Computed values

(001)-oriented tetragonal AgZr4 surface in No. 139, film 10.6 angstroms in thickness | hybrid DFT (HSE06) | electron work function 4.0 eV
Pt8Pd in I4/mmm, (110) surface, 17.6 Å film | BEEF-vdW | electron work function 5.9 eV
(001)-oriented cubic Al2OZr3 surface in No. 213, film 7.3 angstroms in thickness | DFT-PBEsol | electron work function 3.6 eV
(11-20)-oriented trigonal Au2BiCu2Sn3 surface in No. 156, film 10.7 angstroms in thickness | r2SCAN+SOC | electron work function 4.4 eV
Hf2Sb in I4/mmm, (001) surface, 9.4 Å film | DFT (r2SCAN) | electron work function 4.2 eV
(001)-oriented monoclinic AlGe2V8 surface in No. 12, film 5.6 angstroms in thickness | hybrid DFT (HSE06) (remark: doubtful: a missing or small moment may come from starting with too little spin, or none) | electron work function 3.6 eV
(001)-oriented orthorhombic GeIrTi surface in No. 62, film 11.0 angstroms in thickness | DFT (r2SCAN) | electron work function 4.3 eV
(10-11)-oriented B35 iron monogermanide surface, film 7.7 angstroms in thickness | HSE12s (remark: doubtful) | electron work function 4.7 eV
Ta2Nb in I4/mmm, (100) surface, 9.8 Å film | vdW-DF-cx | electron work function 3.2 eV
Hf2MnIr in P4/mmm, (110) surface, 4.5 Å film | DFT-PBEsol | electron work function 4.0 eV
Au2Ag8In in C2/m, (001) surface, 12.5 Å film | hybrid DFT (HSE06) | electron work function 4.1 eV
Nb4W3, (0001) film, about 13 Å thick ({111} on the underlying cubic axes), with Cr for the outermost W | DFT-PBEsol | electron work function 4.3 eV
MgLaNi2Ga2 in P-3m1, (11-20) surface, 4.2 Å film | HSE12s | electron work function 3.7 eV
trigonal GaIY in No. 164, sheet, N = 2 layers | HSE06+D3(BJ) | electron work function 4.2 eV
TiCoSn in Pnma, (010) surface, 8.1 Å film | DFT-PBEsol | electron work function 4.1 eV
(001)-oriented tetragonal FeZn2 surface in No. 141, film 10.9 angstroms in thickness | DFT-PBEsol | electron work function 4.6 eV
(110)-oriented cubic LiNbOsSn surface in No. 216, film 13.4 angstroms in thickness | hybrid DFT (HSE06) (remark: doubtful) | electron work function 3.9 eV
(110)-oriented tetragonal IrNi3 surface in No. 123, film 11.0 angstroms in thickness | hybrid DFT (HSE06) (remark: doubtful: the cells may be in different spin or electronic states, so their differences needn't come from the stated change) | electron work function 4.7 eV
(100)-oriented monoclinic GaIn3N6Sc2 surface in No. 12, film 9.6 angstroms in thickness | EV93 (remark: doubtful) | electron work function 3.5 eV
trigonal CSe2TaV in No. 156, sheet, N = 2 layers | rVV10 (remark: doubtful) | electron work function 4.9 eV
(010)-oriented orthorhombic Co2Ge3RhSc3 surface in No. 38, film 11.0 angstroms in thickness | r2SCAN+rVV10 | electron work function 3.8 eV
Hf4InC2Sb in P-6m2, (11-20) surface, 5.0 Å film | DFT (LDA) | electron work function 3.8 eV
CaPtZn3, (110) film, approximately 10 Å in thickness, {112}-oriented with respect to the parent tetragonal axes | hybrid DFT (HSE06) | electron work function 4.0 eV
PbSn2Te3 in Immm, (100) surface, 11.2 Å film | WC (remark: doubtful) | electron work function 4.2 eV
(001)-oriented tetragonal Bi4SY5 surface in No. 87, film 6.1 angstroms in thickness | DFT-PBEsol | electron work function 3.8 eV
(100)-oriented tetragonal CaFeMnSi2 surface in No. 119, film 5.8 angstroms in thickness | BLYP | electron work function 3.1 eV
(110)-oriented tetragonal CaInN surface in No. 129, film 10.2 angstroms in thickness | MS0 | electron work function 3.5 eV
FePt2, (10-10) film, ≈13 Å thick, Fe → Mn substitution at the outermost Fe sites | DFT (r2SCAN) | electron work function 4.9 eV
(010)-oriented monoclinic Mo3Ta5 surface in No. 12, film 4.8 angstroms in thickness | HISS | electron work function 3.6 eV
(010)-oriented orthorhombic AgAl2MgSr surface in No. 44, film 9.0 angstroms in thickness | BEEF-vdW | electron work function 3.5 eV
(110)-oriented tetragonal CoNi2Pd surface in No. 123, film 9.1 angstroms in thickness | DFT (r2SCAN) | electron work function 4.8 eV
(001)-oriented orthorhombic LaSn surface in No. 63, film 6.6 angstroms in thickness | TM | electron work function 3.1 eV